Simulation summary

Crystal  Symmetry  System  Method  Remark  Result  expt.
AlInLuZr  P4mm  -  hybrid DFT (HSE06)  -  volume 22 Å³/atom  -
BiCs2I6In  Fm-3m  ε_biax = -3% in the (111) plane  TPSSh  -  calculated band gap 1.1 eV  -
SrPd2GaAl  I-4m2  -  DFT (PBEsol)  without LO-TO splitting  highest zone-center phonon frequency 260 cm-1  -
Al2SSeTe  Cm  keeping the Ga2SSeTe lattice  hybrid DFT (HSE06)  -  mean distance to the nearest neighbour 2.365 Å; mean distance from the Al site to its 4 nearest neighbours 2.441 Å  -
Sr6Ga2O  Fm-3m  -  DFT (r2SCAN)  -  calculated band gap 0.0 eV  -
KFe2S2  I4/mmm  -  DFT (PBEsol)  -  calculated band gap 0.0 eV  -
ZrNb2N  P4/nmm  -  hybrid DFT (HSE06)  -  calculated band gap 0.0 eV  -
Ta3Te8W  P-6m2  P = 2 GPa  r2SCAN+rVV10  -  change in volume -4.997 %  -
Al2AsIn2P5  I-4m2  -  HISS+SOC  doubtful  density of states within about 0.2 eV of the Fermi level 0.072 states/eV per atom  -
Cu3La2O6Y  C2/m  -  MACE-MPA-0 (machine-learned potential)  -  bulk modulus 104 GPa  -
Ca3H2Pb  Cmcm  -  DFT (r2SCAN)  -  formation energy -0.7 eV/atom  -
brookite (O2Ti)  -  [100] axis strained by +1.5%, remaining dimensions unchanged  DFT (r2SCAN)  -  hole mass (harmonic mean over directions) 1.575 m_e; energy relative to the unstrained cell 2.074 meV/atom; uniaxial stress, positive in tension 4.697 GPa  unstrained O2Ti (anatase, I41/amd): hole mass = 0.8 m_e (298 K)